Simulation summary

CdFeBr4, 2D sheet
functional: WC
calculated band gap: 0.0 eV

4H-BaSrMn2O6, neutral Ba antisite on the Sr site, 40-atom cell
functional: PBEsol
remark: not the ground state
mean radial shift ⟨Δr⟩ of the defect's first neighbours (negative if inward): 0.028 Å
largest displacement magnitude among host-lattice atoms: 0.056 Å

CuFeCl4 [C2/m], 2D sheet, 1 layer
functional: LDA
D(E) averaged from about 0.2 eV below to about 0.2 eV above E_F: 0.599 states/eV per atom
spin polarisation near the Fermi level: -86.08 %
largest on-site spin moment: 3.574 Bohr magnetons

BiSbTe2Se [R3m]
functional: PET-OMat-S+D3(BJ) (machine-learned potential)
enthalpy of formation: -0.2 eV/atom

Mo3Ru3Co [R3m]
functional: PET-OMat-S (machine-learned potential)
volume: 14 Å³/atom

Sc2AlGaO6 [R3]
functional: MACE-MPA-0 (machine-learned potential)
transverse acoustic velocity v_T in polycrystalline form: 4.428 km s⁻¹
Θ_D (elastic): 669.0 K

C14 SrMg2, Zr substitutional on Sr, 25% Zr
functional: PBE
cell length a: 6.274 Å
c-axis length: 10.08 Å
average nearest-neighbor distance at the 16-coordinate dopant site: 3.631 Å
ΔV/V (per-atom volumes): -8.739 %

LiAuCu [Imma], Al substitutional on Li, 12.5% Al
functional: PBE
cell length a: 4.909 Å
b: 5.547 Å
c-axis length: 7.192 Å
average nearest-neighbor distance at the 16-coordinate dopant site: 3.068 Å
ΔV/V (per-atom volumes): -0.443 %